Computed values

[a mean-field microkinetic model on optB88-vdW//rev-vdW-DF2 (worse than guessing on published processes)] thermal ALD Rh on Rh(111), pulse sequence [RhCl(CO)2]2 → N2O, doses: 10 Pa for 2 s then 100 Pa for 10 s, with 5 s purges (remark: this model missed its lab check; the model has no sink for the precursor's carbon, so any that stays limits growth; no growth of Rh, with solid RhO2 favoured; that may be false, as this functional puts deposition too far uphill): net Rh deposition per ALD cycle at 100 °C = 0.00 atoms/nm²